compound  space group  theory  electron DOS effective mass [m₀]  300 K effective density of conduction-band states NC [per cm³]  energy offset of the second conduction band from the first [eV]  mh [m₀]  effective hole mass for density of states calculations [m₀]  effective density of states in the valence band at 300 K [per cm³]
LiGe2O2(AsO4)  C2/c, No. 15  r2SCAN  2.6  1e+20  0.60  2.7  4.7  2.5e+20